Calculated properties

Y-Ir-Ni-Ga compound Y2IrNi3Ga4 (P-4m2), V_Ga[0] center (site 1 of 3), 30-atom supercell, referenced to the pure elements; MACE-MPA-0 (machine-learned potential); formation energy 1.75 eV
Nb4VW3 (Cmmm); MACE-MPA-0 (machine-learned potential); volume 16.8 Å³ per atom